Simulation summary

With PBEsol ΔSCF on r2SCAN+rVV10 geometries, we obtain for a C atom (in C4H12NO3Si; bonded to 2 H, N and C) of the adsorbed product of the step O-SiH2(NEt2)* + O3 → O-SiH2(NEtCHMe-OOOH)* (earlier: SiH2(NEt2)2 binds at O-H and loses NEt2 as HNEt2) on α-cristobalite SiO2(101) with 4.9 single silanols per nm² (coverage 0.61 per nm²) (remark: not checked against measurements; the product may have lower forms) a core-level C 1s binding-energy shift relative to C bonded to 2 H, N and C in gaseous SiH2(NEt2)2 of 0.21 eV.

With GGA-PBEsol, we obtain for polar orthorhombic (Pca21) HfO2 with Sr on 3.12% of the cation sites and W on 3.12% of the cation sites (no applied stress, random alloy modelled by one Hf30SrWO64 SQS, single-domain, axis convention: 1 the longest axis, 3 parallel to P on the fluorite-referenced branch) (remark: not checked against measurements) a stiffness matrix element C11 of 351 GPa, a stiffness matrix element C22 of 380 GPa, a stiffness matrix element C33 of 366 GPa, a stiffness matrix element C23 of 127 GPa, a stiffness matrix element C13 of 107 GPa and a stiffness matrix element C12 of 139 GPa.

Calculations on a Ga atom (bonded to 4 O; 2.67 Å from the defect) at interstitial H (charge -1; as H on metal; nearest metals Zn at 1.6 Å, Zn at 1.7 Å, Ga at 2.7 Å, Zn at 3.0 Å and Ga at 3.5 Å) in gallium zinc oxide (amorphous, 1 Ga per 2 Zn) with r²SCAN (remark: such values missed their lab check; a learned potential made the glass; usually not the lowest form at this charge; includes a lasting rearrangement of the glass) yield a quadrupole interaction constant C_Q of the ⁷¹Ga nucleus of 18.8 MHz and an electric field gradient asymmetry parameter of 0.70.

Calculations on a wurtzite-phase AlN(0001) layer between two platinum (111) contacts held at the same potential (8 cation planes thick, fcc Pt strained to fit the film, single domain, with 1/3 O added for each outermost cation at its top interface, polarized toward the top interface, planes counted from the interface that the polarization points away from) with r2SCAN+rVV10 (remark: not checked against measurements; an electrode reconstructed; an interface reacted) yield an electronic density of states D(EF) in cation layer 7 of 0.00095 per eV per cation and an electronic density of states D(EF) in cation layer 8 of 0.0094 per eV per cation.